Computed values

GGA-PBEsol gives TaMn (Pm-3m) a compression modulus of 261 GPa.
HSE gives Sn₂Sc₆C (Fm-3m) a DOS within ~0.2 eV of E_F of 0.816 states/eV per atom.